a free-standing (001) film of 6 cation layers cut from tetragonal (P42/nmc) HfO2 (indexed on a 3.6 × 3.6 × 5.2 Å cell, with 2 H2O taken up on each face per 25 Å² cell) was studied in r2SCAN on r2SCAN+rVV10 geometries (remark: not checked against measurements; the film left that phase as it relaxed, and what it became depends on the search), where its excess energy per surface area (mean of both faces, relative to the crystal and free H2O at 0 K) equals -0.466 J/m² and its energy relative to the bulk monoclinic (P21/c) phase and free H2O at 0 K equals 24.1 meV per cation.
Within r2SCAN+rVV10, a substrate-free ZrO<sub>2</sub> film 3 cation layers thick, cut parallel to the (111) plane of the non-polar Pbcn crystal (indexed with a = 5.0 Å, b = 5.6 Å, c = 5.2 Å, no adsorbates) (remark: not checked against measurements; the Pbcn crystal isn't quite a minimum; the film left that phase as it relaxed, and what it became depends on the search) is found to have an excess energy per surface area (mean of both faces, relative to the crystal) of 1.353 J/m², an energy relative to the bulk monoclinic (P21/c) phase of 820.8 meV per cation and a magnitude of the difference between its faces' vacuum levels of 0.00 eV.
Within LDA on r2SCAN+rVV10 geometries, a free-standing (101) slab of polar orthorhombic (Pca21) Hf<sub>0.5</sub>Zr<sub>0.5</sub>O<sub>2</sub> with 4 cation layers ([001] polar axis, Hf and Zr on alternating atomic planes, pristine surfaces) (remark: not checked against measurements; includes the effect of the field from its faces' net charge) is found to have an excess energy per surface area (mean of both faces, relative to the crystal) of 1.916 J/m² and an energy relative to the bulk monoclinic (P21/c) phase of 1143.9 meV per cation.